DFT results

We ran r2SCAN molecular dynamics on the recoil ejection of N from the surface of clean Mo(110) surface after addition of 1.2 N/nm² (outermost surface N, 4-fold coordinated to Mo, one run after a 6.955 eV kick straight out along the normal, lateral cell area 0.84 nm², 0 K) and found that its peak pull-back force F_max(N) is 5.89 eV/Å, its height of the N atom above its initial position when the force peaks is 0.80 Å, its polar emission angle as the N comes clear of the surface is 0 deg, its lateral KE of the ejected N as it comes clear is 0.00 eV, its lattice kinetic energy as the departing N atom clears the slab is 0.11 eV and its maximum atomic displacement in the slab as the N atom clears the surface is 0.16 Å.